{"compound": "PtTe", "space_group": "P6_3/mmc", "method": "PBEsol", "density of states within about 0.4 eV of the Fermi energy [states/eV per atom]": 0.545}
{"compound": "Sr2ScTaO6", "space_group": "C2/m", "system": "Re_{Ta}, on 1 of 4 sublattice sites", "method": "r2SCAN+rVV10", "substitution energy E_sub [eV]": 5.67}
{"compound": "TiNb3CN3", "space_group": "R3m", "system": "(11-20) surface, 6.2 Å film", "method": "r2SCAN", "remark": "doubtful: it includes the strain energy of another functional's geometry", "surface energy σ [J m⁻²]": 2.67}
{"compound": "Cs2SrSn2Se4(0 1 0)", "space_group": "C2/m", "system": "8.5-Å-thick slab", "method": "PET-MAD-S 1.6 (machine-learned potential)", "remark": "doubtful: the cells may differ in a second way, such as a distortion that only some of them made, so their differences needn't come from the stated change", "surface energy σ [J m⁻²]": 0.29}